1. amorphous W$_{2}$N with one W atom replaced by Pt, average over sites: r²SCAN (remark: not checked against measurements; a learned potential made the glass; some hops end in hardly any well; some hops differ from the host atom's; sites were chosen for an easy hop of the host's atom) vacancy-assisted diffusion activation energy measured from the W self-diffusion value (difference of migration barriers, less the binding to the vacancy) -0.87 eV
2. amorphous W$_{50}$Si$_{20}$N$_{30}$ with one W atom replaced by Na, average over sites: r²SCAN (remark: not checked against measurements; a learned potential made the glass; some hops differ from the host atom's; only 1 site gave a value; sites were chosen for an easy hop of the host's atom) vacancy-assisted diffusion activation energy measured from the W self-diffusion value (difference of migration barriers, less the binding to the vacancy) -1.12 eV